Calculations on the aqueous half-reaction [MnCl3(H2O)3] + e⁻ ⇌ [MnCl3(H2O)2]⁻ + H2O with PBE0-D3(BJ)/SMD//B3LYP-D4 with no outer waters and a literature proton hydration energy (remark: the same calculation in ωB97M-V/SMD missed its lab check; the method's mean absolute error on like measurements is 0.38 V) yield a standard reduction potential vs. SHE of 1.22 V.
Calculations on the aqueous half-reaction [Mn(HO2)2(H2O2)(OH)(H2O)2] + e⁻ ⇌ [Mn(HO2)3(H2O)3]⁻ (ligand, in any protonation state: peroxide) with PBE0-D3(BJ)/SMD//B3LYP-D4 with no outer waters and a literature proton hydration energy (remark: the same calculation in ωB97M-V/SMD missed its lab check; the method's mean absolute error on like measurements is 0.38 V) yield a standard reduction potential vs. SHE of -0.30 V.
With ωB97M-V/SMD//B3LYP-D4 with no outer waters and a literature proton hydration energy, we obtain for the aqueous half-reaction [VOF3(H2O)2] + e⁻ ⇌ [VOF3(H2O)]⁻ + H2O (remark: this method missed its lab check; the method's mean absolute error on like measurements is 0.49 V) a standard reduction potential vs. SHE of 1.29 V.
With LC-ωPBE-D3(BJ)/SMD//B3LYP-D4 with no outer waters, we obtain for the aqueous half-reaction [CrO2F(OH)] + 2 H2O + 3 H⁺ + 3 e⁻ ⇌ [CrF(OH)2(H2O)3] (remark: the same calculation in ωB97M-V/SMD missed its lab check; the method's mean absolute error on like measurements is 0.44 V) a standard reduction potential vs. SHE of 1.39 V.
Calculations on the aqueous half-reaction [Ir(NH3)(H2O)5]⁴⁺ + e⁻ ⇌ [Ir(NH3)(H2O)5]³⁺ with ωB97M-V/SMD//B3LYP-D4 with 12 explicit outer waters (remark: the method's mean absolute error on like measurements is 0.19 V) yield a standard reduction potential vs. SHE of 1.92 V.
With r2SCAN-D4/SMD//B3LYP-D4 with 12 explicit outer waters, we obtain for the aqueous half-reaction [Cu(C3H3NS)(H2O)5]²⁺ + e⁻ ⇌ [Cu(C3H3NS)(H2O)3]⁺ + 2 H2O (ligand, in any protonation state: thiazole) (remark: the method's mean absolute error on like measurements is 0.30 V) a standard reduction potential vs. SHE of 0.26 V.
With r2SCAN-D4/SMD//B3LYP-D4 with 12 explicit outer waters, we obtain for the aqueous half-reaction [WO2Cl2(H2O)2] + H⁺ + e⁻ ⇌ [WOCl2(OH)(H2O)2] (remark: the method's mean absolute error on like measurements is 0.30 V) a standard reduction potential vs. SHE of 0.01 V.
With ωB97M-V/SMD//B3LYP-D4 with no outer waters, we obtain for the aqueous half-reaction [Ir(OH)2(H2O)4]²⁺ + H⁺ + e⁻ ⇌ [Ir(OH)(H2O)5]²⁺ (remark: this method missed its lab check; the method's mean absolute error on like measurements is 0.49 V) a standard reduction potential vs. SHE of 1.34 V.
With ωB97M-V/C-PCM//B3LYP-D4 with no outer waters and a literature proton hydration energy, we obtain for the aqueous half-reaction [RuOF4(H2O)] + 2 e⁻ ⇌ [RuF4(OH)2]²⁻ (remark: the same calculation in ωB97M-V/SMD missed its lab check) a standard reduction potential vs. SHE of 1.97 V.
With ωB97M-V/SMD//B3LYP-D4 with 12 explicit outer waters, we obtain for the aqueous half-reaction [SnF3(OH)3]²⁻ + 2 H⁺ + 2 e⁻ ⇌ [SnF3(OH)]²⁻ + 2 H2O (remark: the method's mean absolute error on like measurements is 0.19 V) a standard reduction potential vs. SHE of 0.01 V.
With ωB97M-V/C-PCM//B3LYP-D4 with no outer waters and a literature proton hydration energy, we obtain for the aqueous half-reaction [Cu(NO3)(H2O)5]⁺ + e⁻ ⇌ [Cu(NO3)(H2O)3] + 2 H2O (ligand, in any protonation state: nitrate) (remark: the same calculation in ωB97M-V/SMD missed its lab check) a standard reduction potential vs. SHE of 0.78 V.
With PBE0-D3(BJ)/SMD//B3LYP-D4 with 12 explicit outer waters, we obtain for the aqueous half-reaction [PtCl3(OH)3]²⁻ + 2 H⁺ + 2 e⁻ ⇌ [PtCl3(OH)]²⁻ + 2 H2O (remark: the method's mean absolute error on like measurements is 0.19 V) a standard reduction potential vs. SHE of 1.10 V.